[PBEsol] BeZnSeTe in R3m, +4.5% [1-100] uniaxial strain, lateral dimensions fixed: energy relative to the unstrained structure = 14.08 meV/atom, uniaxial stress σ (positive in tension) = 4.654 GPa
[PBEsol] MgCd2S3 in I-4m2, uniaxial [001] strain of +1.5%: energy relative to the unstrained structure = 0.410 meV/atom, uniaxial stress σ (positive in tension) = 0.418 GPa